{"compound": "a-HfO2/a-InGaZn4O7 stack", "system": "O atom (bonded to 3 Zn at 1.98 to 2.08 Å and 1 In at 2.15 Å; 2.9 Å from the defect's centre; 5.7 Å into the amorphous InGaZn4O7 from the interface) at an O vacancy (charge 0; 5.5 Å into the amorphous InGaZn4O7 from the interface) in a stack", "method": "r2SCAN ΔSCF on HSE06 geometries", "remark": "atoms' shifts narrowly missed their lab check; one small model of the interface", "O 1s core-level shift with respect to the mean binding energy in the interior of a-InGaZn4O7 without the defect [eV]": -0.27}
{"compound": "W(110), with half a layer of O in threefold hollows (2×1)", "system": "O atom (bonded to 3 W of the surface) of reacted HCOOH (split into CH2O (on W) and O (on W)), coverage 0.88 per nm²", "method": "PBEsol ΔSCF on r2SCAN+rVV10 geometries", "remark": "not checked against measurements; other products may be lower", "O 1s binding energy shift relative to O bonded to C in gas-phase HCOOH (work function of the adsorbate-free surface added) [eV]": -3.23}
{"compound": "alpha-Al2O3", "space_group": "R-3c, rhombohedral", "system": "lanthanum-vacancy pair (La_Al–V_O), charge +2, atom: O with 4 Al at 1.85 to 2.16 Å and 1 La at 2.80 Å, 2.6 Å from the defect", "method": "PBEsol ΔSCF on r2SCAN geometries", "remark": "such values missed their lab check", "ΔBE(O 1s) vs. defect-free bulk [eV]": 0.63}
{"compound": "a-Ga2O3", "system": "O atom (neighbours Ga at 1.88 Å (which has 4 O), Ga at 1.93 Å (4 O), Ga at 1.94 Å (5 O); 2.36 Å from the defect) at an O vacancy (charge 0; the missing O was bonded to 3 Ga; nearest metals Ga at 1.5 Å, Ga at 1.6 Å, Ga at 2.1 Å, Ga at 3.2 Å and Ga at 3.4 Å)", "method": "HSE06 ΔSCF on r2SCAN geometries", "remark": "not checked against measurements; a learned potential made the glass", "O 1s core-level binding energy shift relative to the O average in the defect-free film [eV]": 0.20}
{"compound": "HfO2/SiO2 on a (001)-oriented silicon substrate", "system": "added O atom (bonded to 2 Si at 1.61 Å with an angle of 166°; 6.5 Å into the Si from the Si/SiO2 interface at the channel's upper face) at interstitial O (charge 0; 6.5 Å into the Si from the Si/SiO2 interface at the channel's upper face) in a stack", "method": "HSE06 ΔSCF", "remark": "atoms' shifts narrowly missed their lab check; one small model of the interface; includes this model's interface dipole", "O 1s core-level shift relative to the mean binding energy inside the defect-free amorphous SiO2 on the channel's upper face [eV]": -1.59}
{"compound": "clean C54 TiSi2(001) surface", "system": "O atom (in C3CoO3; bonded to C) of reacted Co(CO)3(NO) (split into C3CoO3 (on Si and Ti), N (on Si and Ti) and O (on Si and Ti)), surface coverage 0.64 nm⁻²", "method": "PBEsol ΔSCF on r2SCAN+rVV10 geometries", "remark": "not checked against measurements; the thin slab distorts; the surface is metastable, as it has a lower form; other products may be lower", "O 1s binding energy shift relative to O bonded to C in gas-phase Co(CO)3(NO) (work function of the adsorbate-free surface added) [eV]": -3.63}
{"compound": "amorphous In-Zn oxide (In:Zn = 1:5)", "system": "O atom (neighbours Zn at 1.96 Å (which has 5 O), Zn at 2.00 Å (4 O), In at 2.10 Å (5 O), In at 2.35 Å (6 O)), defect-free, quenched sample 6", "method": "HSE06 ΔSCF on r2SCAN geometries", "remark": "not checked against measurements; a learned potential made the glass", "O 1s core-level binding energy shift relative to the O average in the defect-free film [eV]": -0.23}
{"compound": "amorphous In-Ga-Zn oxide (In:Ga:Zn = 2:1:2)", "system": "O atom (of a hydroxyl; neighbours Zn at 1.93 Å (which has 4 O), Zn at 1.96 Å (4 O); H at 0.985 Å; 0.99 Å from the defect) at interstitial H (charge -1; as a hydroxyl; nearest metals Zn at 2.4 Å, In at 2.5 Å, Zn at 2.6 Å, Zn at 3.0 Å and In at 3.0 Å)", "method": "HSE06 ΔSCF on r2SCAN geometries", "remark": "a learned potential made the glass; it may ionize in a larger cell; metals trap two of the electrons, and in HSE06 such forms are almost never as stable as charge +1; includes a lasting rearrangement of the glass; without the cell's charged background, about 0.2 eV higher per unit of positive charge", "O 1s core-level binding energy shift relative to the O average in the defect-free film [eV]": 0.79}
{"compound": "a-Al2O3/a-SiO2 stack", "system": "O atom (bonded to 3 Al at 1.75 to 2.00 Å; 2.4 Å from the defect's centre; 3.0 Å into the amorphous Al2O3 from the interface) at an O vacancy with added 2 H (charge +4; 1.4 Å into the amorphous Al2O3 from the interface) in a stack", "method": "PBEsol ΔSCF on HSE06 geometries", "remark": "atoms' shifts narrowly missed their lab check; one small model of the interface; includes a wider rearrangement of the stack; an unsure alignment; the passivant doesn't stay bonded at the defect", "O 1s core-level shift with respect to the mean binding energy in the interior of a-Al2O3 without the defect [eV]": 1.68, "initial-state contribution to the O 1s core-level shift relative to the mean line position inside defect-free amorphous Al2O3 [eV]": 1.81, "final-state contribution to the O 1s core-level shift relative to the mean line inside defect-free amorphous Al2O3 [eV]": -0.13}
{"compound": "Si4O5N2/Si(001)", "system": "O atom (bonded to 2 Si at 1.62 to 1.68 Å with an angle of 129°; 2.1 Å from the defect's centre; 5.3 Å into the amorphous Si4O5N2 from the other interface) at a Si dangling bond (backed by two N and one O) with added Cl (charge 0; 4.2 Å into the amorphous Si4O5N2 from the interface) in a stack", "method": "PBEsol ΔSCF on HSE06 geometries", "remark": "atoms' shifts narrowly missed their lab check; one small model of the interface", "ΔBE (O 1s, same atom, with defect minus without) [eV]": 0.25, "initial-state contribution to the O 1s core-level shift relative to the same atom without the defect [eV]": 0.28, "final-state component of the O 1s CLS vs. the same atom in the defect-free cell [eV]": -0.03}
{"compound": "amorphous In-Zn oxide (In:Zn = 2:1)", "system": "O atom (of a hydroxyl; neighbours Zn at 2.05 Å (which has 4 O), In at 2.21 Å (5 O), In at 2.26 Å (4 O); H at 0.975 Å; 0.97 Å from the defect) at interstitial H (charge -1; as a hydroxyl; nearest metals Zn at 2.5 Å, Zn at 2.6 Å, Zn at 2.6 Å, In at 2.7 Å and In at 2.8 Å)", "method": "LAK ΔSCF on r2SCAN geometries", "remark": "a learned potential made the glass; it may ionize in a larger cell; metals trap two of the electrons, and in HSE06 such forms are almost never as stable as charge +1; without the cell's charged background, about 0.2 eV higher per unit of positive charge", "O 1s core-level binding energy shift relative to the O average in the defect-free film [eV]": 1.82}
{"compound": "OH-terminated amorphous Ta2O5 (4.7 OH nm⁻²)", "system": "O atom (in C3H7AlO; bonded to C and Al) of the adsorbed product of the step O-H* + O-AlMe(OiPr)* → (O)2Al(OiPr)* + CH4 (earlier: AlMe2(OiPr) monomer binds at O-H and loses Me as CH4), surface coverage 0.79 nm⁻²", "method": "PBEsol ΔSCF on r2SCAN+rVV10 geometries", "remark": "not checked against measurements; one small patch, and a learned potential made the glass; the surface is metastable, as it has a lower form; the product may have lower forms", "BE(O 1s) − BE(O 1s of O bonded to C and Al in AlMe2(OiPr) gas) [eV]": -0.76}
{"compound": "a-ZrO2/a-Al2O3 stack", "system": "O atom (bonded to 3 Zr at 2.03 to 2.35 Å; 3.6 Å from the defect's centre; 1.7 Å into the amorphous ZrO2 from the interface) at interstitial H (charge -1; 4.0 Å into the amorphous ZrO2 from the interface) in a stack", "method": "HSE06 ΔSCF", "remark": "atoms' shifts narrowly missed their lab check; one small model of the interface; includes a wider rearrangement of the stack", "O 1s core-level shift with respect to the mean binding energy in the interior of a-ZrO2 without the defect [eV]": -0.70}
{"compound": "amorphous Ga-Zn-O with Ga:Zn = 1:5", "system": "O atom (neighbours Ga at 1.89 Å (which has 5 O), Zn at 1.90 Å (4 O), Zn at 1.94 Å (4 O); 3.25 Å from the defect) at an O vacancy holding two H (charge 0; as two H on metals; the missing O was bonded to 1 Ga and 3 Zn; nearest metals Zn at 1.6 Å, Ga at 2.0 Å, Zn at 2.2 Å, Zn at 2.3 Å and Ga at 3.3 Å)", "method": "HSE06 ΔSCF on r2SCAN geometries", "remark": "not checked against measurements; a learned potential made the glass", "O 1s core-level binding energy shift relative to the O average in the defect-free film [eV]": -0.36}
{"compound": "hydroxylated monoclinic ZrO2(001), with 7.5 bridging OH per nm²", "system": "O atom (in C4H10AlO; bonded to C and Al, and to Zr of the surface) of the adsorbed product of the step O-H* + AlMe2(OiPr) → O-AlMe(OiPr)* + CH4, coverage 0.93 per nm²", "method": "r2SCAN ΔSCF on r2SCAN+rVV10 geometries", "remark": "not checked against measurements; the product may have lower forms", "BE(O 1s) − BE(O 1s of O bonded to C and Al in AlMe2(OiPr) gas) [eV]": -0.77, "initial-state part of the O 1s shift (relative to O bonded to C and Al in gaseous AlMe2(OiPr)) [eV]": 0.69, "final-state (screening) part of the O 1s shift (relative to O bonded to C and Al in gaseous AlMe2(OiPr)) [eV]": -1.46}
{"compound": "amorphous oxide with a metal composition of In:Ga:Zn = 5:1:6", "system": "O atom (neighbours Ga at 1.84 Å (which has 4 O), Zn at 2.01 Å (4 O), In at 2.11 Å (5 O); 3.6 Å from the defect) at an O vacancy holding one H (charge -1; as H on metal; the missing O was bonded to 4 Zn; nearest metals Zn at 1.8 Å, Zn at 1.9 Å, Zn at 2.1 Å, Zn at 2.1 Å and Ga at 3.5 Å)", "method": "r2SCAN ΔSCF", "remark": "not checked against measurements; a learned potential made the glass; it may ionize in a larger cell; metals trap two of the electrons, and in HSE06 such forms are almost never as stable as charge +1; without the cell's charged background, about 0.2 eV higher per unit of positive charge", "O 1s core-level binding energy shift relative to the O average in the defect-free film [eV]": 0.22}